DFT results

When the (10$\bar{1}$0) surface plane of hexagonal NaSrBi in P$\bar{6}$2m, #189 (thickness t = 21.6 Å) is calculated with PBEsol+D3(BJ), the electron affinity is 2.8 eV. We ran PBEsol on the (11-20) surface of LiCl in P63/mmc (10.6 Å film) and found that its electron affinity is 1.8 eV. We ran r²SCAN on the (001) surface of EuH2 in Pnma (10.4 Å film) and found that its electron affinity is 1.8 eV. We ran HLE17 on the (10$\bar{1}$0) surface plane of rhombohedral Cd$_2$HgO$_3$ in R$\bar{3}$m, #166 (thickness t = 5.9 Å) and found that its electron affinity is 5.9 eV. We ran r²SCAN on the (11$\bar{2}$0) surface plane of trigonal SrCoSeO$_6$ in P312, #149 (thickness t = 4.9 Å) and found that its electron affinity is 5.7 eV. We ran N12 on a two-dimensional structure of monoclinic BiAs$_3$S$_6$ in P2$_1$/m, #11 (1-layer slab) and found that its electron affinity is 4.2 eV. When the (010) surface plane of monoclinic Pb$_5$CdS$_6$ in C2/m, #12 (thickness t = 12.3 Å) is calculated with SCAN, the electron affinity is 3.2 eV. When the (100) surface plane of orthorhombic SrO$_2$ (strontium peroxide) in Immm, #71 (thickness t = 10.5 Å) is calculated with r²SCAN, the electron affinity is 1.2 eV. When the (100) surface plane of monoclinic Cd$_3$Zn$_3$S$_4$Se$_2$ in C2, #5 (thickness t = 18.1 Å) is calculated with PBEsol, the electron affinity is 4.3 eV. When the (110) surface plane of monoclinic PbCO$_2$Cl in C2/m, #12 (thickness t = 16.6 Å) is calculated with LDA, the electron affinity is 3.8 eV. We ran vdW-DF3-opt2 on the (001) surface plane of tetragonal Ag$_4$SiO$_4$ (silver orthosilicate) in P4$_2$/n, #86 (thickness t = 4.6 Å) and found that its electron affinity is 5.6 eV. We ran vdW-DF2 on the (010) surface plane of double perovskite In$_2$MnNiO$_6$ (thickness t = 8.0 Å) and found that its electron affinity is 5.8 eV. When a two-dimensional structure of monoclinic ordered WS$_{1.4}$Se$_{0.6}$ in Cm, #8 (1-layer slab) is calculated with r2SCAN+D3(BJ)-ATM+SOC (remark: doubtful), the electron affinity is 3.8 eV. We ran LDA on the (100) surface plane of monoclinic ordered AlP$_{0.4}$As$_{0.6}$ in C2, #5 (thickness t = 4.4 Å) and found that its electron affinity is 4.8 eV. When the (100) surface plane of orthorhombic ScTaO$_4$ (scandium tantalate) in Pmn2$_1$, #31 (thickness t = 7.8 Å) is calculated with HSE06, the electron affinity is 2.4 eV. When a two-dimensional structure of rhombohedral Pt$_3$NiO$_8$ in R$\bar{3}$m, #166 (2-layer) is calculated with HISS, the electron affinity is 6.6 eV. We ran HSE06 on the (010) surface plane of triclinic InSb$_2$Se in P$\bar{1}$, #2 (thickness t = 7.0 Å) and found that its electron affinity is 3.4 eV. When the (001) surface plane of monoclinic Tl$_2$CO$_3$ (thallium(I) carbonate) in C2/m, #12 (thickness t = 19.2 Å) is calculated with PBEsol, the electron affinity is 2.9 eV. When a two-dimensional structure of monoclinic AsP$_5$ in Cm, #8 (3-layer) is calculated with sX-LDA (remark: doubtful), the electron affinity is 4.5 eV. We ran r²SCAN on the (100) surface plane of tetragonal ordered In$_{0.8}$Al$_{0.2}$P$_{0.2}$As$_{0.8}$ in I$\bar{4}$m2, #119 (thickness t = 6.3 Å) and found that its electron affinity is 4.6 eV. We ran r2SCAN+rVV10 on the (001) surface plane of pseudo-scheelite CsO$_4$I (thickness t = 14.4 Å) and found that its electron affinity is 4.2 eV. When the (100) surface plane of tetragonal Cs$_2$PdH$_4$ in P4$_2$/mnm, #136 (thickness t = 9.2 Å) is calculated with BEEF-vdW, the electron affinity is 1.8 eV. When the (110) surface plane of orthorhombic ordered Cd$_{0.5}$Zn$_{0.5}$S in Pmn2$_1$, #31 (thickness t = 3.4 Å) is calculated with PBEsol, the electron affinity is 3.6 eV. When a sheet of BiIn3Te6 in P21/m (2 layers) is calculated with r²SCAN, the electron affinity is 4.4 eV.